* beta-GaS (P63/mmc): HSE06+D3(BJ) computed widest gap near the Fermi level 2.413 eV, computed gap between filled and empty levels 2.413 eV; vs experiment: band gap 2.5 eV
* Cu2In (Cmcm), (001) surface, 8.5 Å film: BEEF-vdW computed band gap 0.0 eV